amorphous In-Ga-Zn oxide (In:Ga:Zn = 4:1:1), O atom (neighbours Ga at 1.85 Å (which has 4 O), In at 2.16 Å (6 O), In at 2.16 Å (5 O); 2.09 Å from the defect) at an O vacancy (charge +2; the missing O was bonded to 2 In and 1 Ga; nearest metals In at 2.1 Å, In at 2.2 Å, Ga at 2.2 Å, In at 3.2 Å and In at 3.9 Å), 1 eV broadening, energy scale calibrated to ZnO's measured peak; r2SCAN with a full core hole (remark: such values missed their lab check; a learned potential made the glass); onset of the O K-edge absorption (where the cross-section reaches 0.25 Mb) 531.86 eV; centroid of the O K-edge absorption (over 528 to 548 eV) 538.16 eV; peak energy of the O K-edge absorption (1st of 4 peaks) 533.5 eV; peak energy of the O K-edge absorption (2nd of 4 peaks) 536.2 eV; peak energy of the O K-edge absorption (3rd of 4 peaks) 538.2 eV; peak energy of the O K-edge absorption (4th of 4 peaks) 543.1 eV